Calculated properties

palladium ditelluride (Pa-3) | HSEsol | computed energy gap between occupied and unoccupied states: 0.023 eV
Sr3CaSi8 (R32), neutral Si vacancy (site 2 of 2), 24-atom cell | r2SCAN | computed energy gap between occupied and unoccupied states: 0.000 eV
Ga3Al2As5 (R3m), neutral As vacancy (site 3 of 5), 40-atom cell | r2SCAN | computed energy gap between occupied and unoccupied states: 0.000 eV
AlGa3In2As6 (P3m1), neutral Cu interstitial, supercell size: 36 atoms | LDA | computed energy gap between occupied and unoccupied states: 0.000 eV
Sn4S3Se5 (Pm), P incorporated on the S sublattice (site 1 of 3), 1 in every 6 substituted | PBE+D3(BJ) | computed energy gap between occupied and unoccupied states: 0.000 eV
KH2N (P2_1/m), neutral H-site vacancy, supercell size: 32 atoms | PBE | computed energy gap between occupied and unoccupied states: 0.614 eV
In4PAs2Sb (P3m1), Ge incorporated on the P sublattice, 1 in every 4 substituted | r2SCAN | computed energy gap between occupied and unoccupied states: 0.000 eV
Al2NP (Cm), Si incorporated on the P sublattice, (10-10) biaxial strain ε∥ = -2.25% (ordered-cell indexing), 25% Si | PBE+D3(BJ) | computed energy gap between occupied and unoccupied states: 0.000 eV
Al4P3As (R3m), Se substituting for P (site 2 of 3), 1 in 12 | LDA | computed energy gap between occupied and unoccupied states: 0.000 eV
SnTiS4 (P-3m1) | LDA | computed energy gap between occupied and unoccupied states: 0.090 eV
Ga3PAsSb (P3m1), Si incorporated on the Ga sublattice (next to 1 As and 3 P), 1 in every 12 substituted | PBE | computed energy gap between occupied and unoccupied states: 0.000 eV
In6N5P (Cm), Ga incorporated on the In sublattice (site 4 of 6), 1 in every 18 substituted | PBE | computed energy gap between occupied and unoccupied states: 0.000 eV
Lu4Sb3P (Pm-3m) | PBEsol | computed energy gap between occupied and unoccupied states: 0.000 eV
GaInSb2 (P3m1), Cd incorporated on the In sublattice, 1 in every 9 substituted | r²SCAN+rVV10 | computed energy gap between occupied and unoccupied states: 0.000 eV
Zr3HfSi4S4 (I4mm) | r2SCAN | computed energy gap between occupied and unoccupied states: 0.000 eV
GeSiO4 (C222_1), neutral Si-site vacancy, supercell size: 24 atoms | HSE06@PBE | computed energy gap between occupied and unoccupied states: 2.423 eV | total magnetic moment per cell: 4 μ_B | largest local spin magnetic moment μ_spin: 0.585 μ_B
SnGe2SeTe2 (P3m1), B incorporated on the Ge sublattice (next to 6 Te), 25% B-doped | PBE | computed energy gap between occupied and unoccupied states: 0.000 eV
FeAl2F9 (P-3m1), Sn substituting for Al, 16.7% Sn | r2SCAN | computed energy gap between occupied and unoccupied states: 0.000 eV
cubic indium arsenide (F-43m) | r²SCAN+rVV10 | computed energy gap between occupied and unoccupied states: 0.105 eV
magnesium tin nitride (R3m) | r2SCAN | computed energy gap between occupied and unoccupied states: 0.026 eV
GaInN2 (P3m1), Si incorporated on the Ga sublattice, 1 in every 9 substituted | PBE | computed energy gap between occupied and unoccupied states: 0.000 eV
Li6GeMoO8 (P2), F substituting for O (next to 5 Li and 1 Mo), 6.25% F | HSE06@PBE | computed energy gap between occupied and unoccupied states: 2.219 eV | total magnetic moment per cell: 1 μ_B | largest local spin magnetic moment μ_spin: 0.738 μ_B
HgS (P63mc) | r2SCAN | computed energy gap between occupied and unoccupied states: 0.000 eV
AlGaInAs3 (P3m1) | PBEsol | computed energy gap between occupied and unoccupied states: 0.143 eV